Calculated properties

At the optB88-vdW//rev-vdW-DF2 level, the reaction Hdmpd* → dmpd* + H* on Ru(10-15) (Hdmpd: 2,4-dimethyl-1,3-pentadiene, dmpd: 2,4-dimethylpentadienyl) (remark: the same calculation in rev-vdW-DF2 missed its lab check) shows an activation energy from the adsorbed reactant of 0.29 eV and an E_TS − E(gas-phase reactant) of -2.88 eV.

According to RPBE//rev-vdW-DF2, the reaction CH3N(C)CH3* → N(CH3)2* + C* on Al/Ni-terminated NiAl(110) has an activation energy from the adsorbed reactant of 1.09 eV.

At the r²SCAN+rVV10//rev-vdW-DF2 level, surface decomposition of SiH2Cl* to SiHCl* + H* on the Si termination of NbSi2(10-12) (remark: the same calculation in rev-vdW-DF2 missed its lab check) shows an activation energy from the adsorbed reactant of 0.16 eV.

According to rev-vdW-DF2, loss of one I atom from adsorbed Al(CH3)2ClI to the surface, forming Al(CH3)2Cl* and I*, on Al-terminated CuAl2(001) (θ phase) (remark: this method missed its lab check; the saddle has no imaginary mode on a rigid slab) has an activation energy from the adsorbed reactant of 0.07 eV.

According to rev-vdW-DF2, the decomposition of adsorbed Al(Me-amd)Cl2 into adsorbed Al(Me-amd)Cl and one chlorine adatom on the Al/Ir-terminated (110) surface of IrAl (Me-amd: N,N'-dimethylacetamidinate) (remark: this method missed its lab check) has an activation energy from the adsorbed reactant of 0.34 eV and an E_TS − E(gas-phase reactant) of -1.77 eV.

At the r²SCAN+rVV10//rev-vdW-DF2 level, Al(Me-amd)I2(a) → AlI2(a) + Me-amd(a) over Al3Sc(111) with Al/Sc termination (Me-amd: N,N'-dimethylacetamidinate) (remark: the same calculation in rev-vdW-DF2 missed its lab check; an adsorbate has partly split; DFT didn't follow the whole path) shows an activation energy from the adsorbed reactant of 0.90 eV.

According to rev-vdW-DF2, HCHO(ads) → HCO(ads) + H(ads) on CoSi2(110) with mixed Co/Si termination (remark: this method missed its lab check) has an activation energy from the adsorbed reactant of 0.88 eV and an E_TS − E(gas-phase reactant) of -1.07 eV.

At the rev-vdW-DF2 level, scission of surface-bound Mo(CH2CHCH2)(CO) into surface-bound Mo(CH2CHCH2) and CO on Mo(321) (remark: this method missed its lab check; the saddle has no imaginary mode on a rigid slab) shows an activation energy from the adsorbed reactant of 0.82 eV.

At the RPBE//rev-vdW-DF2 level, the splitting of adsorbed SiH3N(C(CH3)(NCH3))(CH3) into surface-bound SiH3 and N,N'-dimethylacetamidinate fragments on the (111) face of copper (Me-amd: N,N'-dimethylacetamidinate) (remark: it probably has a faster way to split; the reactant is unbound in this method, so this means little) shows an activation energy from the adsorbed reactant of 0.49 eV.

According to rev-vdW-DF2, SiCl4* dissociation to SiCl3* and Cl* on C54-phase TiSi2(131) with mixed Si/Ti termination (indexed with a < b < c) (remark: this method missed its lab check) has an activation energy from the adsorbed reactant of 0.11 eV and an E_TS − E(gas-phase reactant) of -0.69 eV.

At the r²SCAN+rVV10//rev-vdW-DF2 level, the dissociation of adsorbed Al(CH3)2Cl into adsorbed Al(CH3)2 and Cl on Rh(211) (remark: the same calculation in rev-vdW-DF2 missed its lab check; it probably has a faster way to split; the slab's lower magnetic state isn't used) shows an activation energy from the adsorbed reactant of 0.06 eV and an E_TS − E(gas-phase reactant) of -2.82 eV.

At the rev-vdW-DF2 level, MoO(NH2)Cl3*-to-MoO(HCl)(NH)Cl2* conversion on Mo/N-terminated beta-Mo2N(001) (remark: this method missed its lab check; only an estimate, as no saddle converged) shows an activation energy from the adsorbed reactant of 1.48 eV.

According to RPBE//rev-vdW-DF2, the dissociation of adsorbed C2H5 into adsorbed C2H4 and H on Co(0001) has an activation energy from the adsorbed reactant of 0.28 eV.

According to optB88-vdW//rev-vdW-DF2, the elementary step cyclo[CH(O)CH2CH2CHCHCH2CH2CH]* → cyclo[CCH(O)CH2CH2CHCHCH2CH2]* + H* on the Ir(111) surface (remark: the same calculation in rev-vdW-DF2 missed its lab check) has an activation energy from the adsorbed reactant of 0.27 eV.

At the rev-vdW-DF2 level, the reaction cyclo[CH2CH2CHCHCH]* → CpH* + H* on Si-terminated tetragonal MoSi2(112) (remark: this method missed its lab check; the surface itself rearranges) shows an activation energy from the adsorbed reactant of 0.98 eV.

According to optB88-vdW//rev-vdW-DF2, the dissociation Al(C2H5)2(acac)* → Al(C2H5)2* + acac* on the Al/Rh-terminated RhAl(110) surface (acac: acetylacetonate) (remark: the same calculation in rev-vdW-DF2 missed its lab check; only an estimate, as no saddle converged) has an activation energy from the adsorbed reactant of 1.15 eV and an E_TS − E(gas-phase reactant) of -0.53 eV.

According to rev-vdW-DF2, SiHCH3* → CH3* + SiH* on Si-terminated TaSi2(10-12) (remark: this method missed its lab check; the surface itself rearranges) has an activation energy from the adsorbed reactant of 1.27 eV.

At the rev-vdW-DF2 level, the reaction Ta(CH3O)2(NH)* → Ta(CH3OH)(CH3O)N* on N-terminated ε-TaN(10-11) (remark: this method missed its lab check) shows an activation energy from the adsorbed reactant of 1.78 eV.

According to r²SCAN+rVV10//rev-vdW-DF2, the reaction Ti(N(CH3)2)3(NH2)(Cp)* → Ti(HN(CH3)2)(N(CH3)2)2Cp(NH)* on N/Ti-terminated TiN(100) (remark: the same calculation in rev-vdW-DF2 missed its lab check; further bonds break past the saddle) has an activation energy from the adsorbed reactant of 1.49 eV.

According to r²SCAN+rVV10//rev-vdW-DF2, the surface reaction SiHCl* → SiH* + Cl* on the Si-terminated MnP-type RhSi(011) surface (axes b < a < c) (remark: the same calculation in rev-vdW-DF2 missed its lab check) has an activation energy from the adsorbed reactant of 0.35 eV.

At the rev-vdW-DF2 level, the reaction SiH2I* → SiH2* + I* on Co/Si-terminated CoSi(100) (remark: this method missed its lab check; the saddle has no imaginary mode on a rigid slab; the top lies below the separated reactants or products) shows an activation energy from the adsorbed reactant of 0.15 eV.

According to RPBE//rev-vdW-DF2, the reaction W(CH3NCH2)(N(CH3)2)* → W(N(CH3)2)* + CH3NCH2* on W(110) has an activation energy from the adsorbed reactant of 1.14 eV.

According to r²SCAN+rVV10//rev-vdW-DF2, the reaction Ru(acac)2(CO)* → Ru(acac)(CO)* + acac* on Ru/Si-terminated CsCl-type RuSi(110) (acac: acetylacetonate) (remark: the same calculation in rev-vdW-DF2 missed its lab check) has an activation energy from the adsorbed reactant of 0.51 eV.

According to optB88-vdW//rev-vdW-DF2, the dissociation of adsorbed CHNH2 into adsorbed CNH2 and H on Ni(111) (remark: the same calculation in rev-vdW-DF2 missed its lab check) has an activation energy from the adsorbed reactant of 0.23 eV.